First-principles data

- IGZO (InGaZnO4) (P2/m, #10), In vacancy, cation-ordered structure, In site coordinated by 6 O, average distance 2.19 Å, total magnetic moment 1 μB for q = 0 and 2 μB for q = -1, metastable configuration for q = 0: HSE06 + one-dimensional multiphonon theory (remark: may be a broken-symmetry spin state; one charge is never the lowest (negative U); the carrier changes its orbital on the way; from an extrapolated curve; other routes probably dominate; near or past the s-wave limit, so it only shows fast capture; such values missed their lab check badly, and real capture can be far faster) σp (direct multiphonon, 300 K, q = -1) 3.4e-15 cm², σp (direct multiphonon, 150 K, q = -1) 2.4e-15 cm², σp (direct multiphonon, 450 K, q = -1) 3.8e-15 cm², direct multiphonon rate coefficient for hole capture at T = 300 K into the defect with initial charge q = -1 2.8e-08 cm³/s, Ea of the hole-capture cross-section σp(T) around 300 K (initial charge state q = -1) 0.01 eV
- a free-standing (001) film of 2 cation layers cut from tetragonal (P42/nmc) HfO2, indexed on a 3.6 × 3.6 × 5.2 Å cell, with 2 H2O taken up on each face per 25 Å² cell: r²SCAN+rVV10 (remark: not checked against measurements; the film left that phase as it relaxed, and what it became depends on the search) slab energy in excess of the bulk crystal and free H2O at 0 K, divided by the total area of both surfaces -0.204 J/m2, relative energy ΔE taking the bulk m-phase (P21/c) and isolated H2O at 0 K as zero -34.4 meV per cation
- h-BN on monolayer MoS2, B atom (bonded to 3 N at 1.44 Å; 1.8 Å into the h-BN from the interface) in a stack: r²SCAN ΔSCF on HSE06+D3(BJ) geometries (remark: atoms' shifts narrowly missed their lab check; one small model of the interface) core-level B 1s binding-energy shift (relative to the mean line inside the h-BN) -0.08 eV
- Si(OEt)4 adsorbed on amorphous SiO2 with 4.1 OH per nm², adsorbed without dissociation, 0.69/nm²: r²SCAN+rVV10 (remark: one small patch, and a learned potential made the glass; the surface is metastable, as it has a lower form) slab deformation energy 0.20 eV, adsorbate deformation energy 0.19 eV, interaction energy of the deformed adsorbate and surface -1.90 eV, nonlocal correlation contribution to the adsorption energy (dispersion) -0.63 eV
- zinc-blende Si0.5Ge0.5, Si vacancy, an ordered alloy, charge +1, spin 1/2, about C3v symmetry, nucleus: Si with 4 Ge at 2.40 to 2.41 Å, 6.11 Å from the atom with the most spin, mean of 3 alike: DD-PBE0 on HSE06 geometries (remark: sensitive to the k-mesh; the isotropic part lacks core polarization) ²⁹Si isotropic hyperfine coupling constant -10.8 MHz, b(²⁹Si) (A∥ = a + 2b) -2.24 MHz
- gas-phase oxidative-addition pathway from W(CO)5 + HCl to WHCl(CO)5: transition-state theory with Eckart tunneling on PW6B95-D3(BJ)//ωB97X-D3(BJ) (remark: the same calculation in ωB97M-V missed its lab check on rates; overstated, as the saddle lies below the reactants; may be far slower at low pressure) log10 k at 100 °C (high-pressure limit, k in cm³ molecule⁻¹ s⁻¹) -10.3, log10 k at 200 °C (high-pressure limit, k in cm³ molecule⁻¹ s⁻¹) -10.8, log10 k at 300 °C (high-pressure limit, k in cm³ molecule⁻¹ s⁻¹) -11.0, log10 k at 400 °C (high-pressure limit, k in cm³ molecule⁻¹ s⁻¹) -11.2
- SiH3OC(CH3)(CHC(CH3)(O))* → SiH2OC(CH3)(CHC(CH3)(O))* + H* on Ru(0001): harmonic transition-state theory on RPBE//rev-vdW-DF2 (remark: it probably has a faster way to split; no saddle, as the path falls straight to the products; a reactant or product has no intact minimum) log10(k_rev/s⁻¹) at 300 °C, per site at unit coverages 13.1
- O vacancy holding one H in amorphous Ga-Zn oxide (Ga:Zn = 2:1), defect charge 0, H bridging Ga and Zn at 1.62 and 1.88 Å respectively, H to nearest O 2.55 Å: DFT-r2SCAN (remark: a learned potential made the glass) net charge on H by Bader partitioning -0.43 e
- polar orthorhombic (Pca21) HfO2 with Sr on 3.12% of the cation sites and compensating vacancies on 1.56% of the O sites, (111) film at -3% biaxial strain, one quasi-random Hf31SrO63 cell, single domain, axis 1 the long one and 3 along the polarization as counted from fluorite: DFT-PBEsol (remark: not checked against measurements) effective piezoelectric coefficient d33,f of a clamped film along the film normal -4.47 pm/V
- reaction Ti(CH3CH(CH3)O)* + H* → Ti* + CH3CH(CH3)OH* on N/Ti-terminated TiN(100): rev-vdW-DF2 (remark: this method missed its lab check; the saddle is only one stage's, and another may be higher; DFT didn't follow the whole path) barrier height from the separately adsorbed reactants 1.39 eV
- non-crystalline In–Ga–Zn oxide with [In]:[Ga]:[Zn] = 2:1:1, O atom (bonded to 4 In; 2.41 Å from the defect) at an O vacancy (charge +2; the missing O was bonded to 3 In and 1 Zn; nearest metals In at 2.2 Å, In at 2.2 Å, In at 2.4 Å, Zn at 2.9 Å and In at 3.6 Å): DFT-r2SCAN (remark: not checked against measurements; a learned potential made the glass; includes a lasting rearrangement of the glass; without the cell's charged background, about 0.2 eV higher per unit of positive charge; with the core hole its sign may differ) O 1s binding energy shift without final-state effects, relative to the O average in the defect-free film 0.67 eV, O 1s BE shift (initial state only, same atom, defective minus pristine) 0.80 eV
- Pca2₁ Hf0.5Zr0.5O2 with 6.25% Ti on the cation sites, (111) thin film, in-plane biaxial strain +1%, one Hf15Zr15Ti2O64 quasirandom supercell, homogeneous ferroelectric switching with the path passing through the tetragonal polymorph: HSE06 on r²SCAN+rVV10 geometries theoretical band gap Eg (at the transition state) 4.89 eV